First-principles data

## monoclinic zirconium oxide, complex of Si incorporated on the Zr sublattice and La incorporated on the Zr sublattice, charge 0, spin 1/2, about C1 symmetry, nucleus: Zr with 7 O at 2.08 to 2.27 Å, 2.27 Å from the atom with the most spin
DD-PBE0 on HSE06 geometries results
remark: a lower, rearranged state exists; the isotropic part is numerically unsure by about 3 MHz; the isotropic part lacks core polarization
isotropic ⁹¹Zr HFCC: 10.0 MHz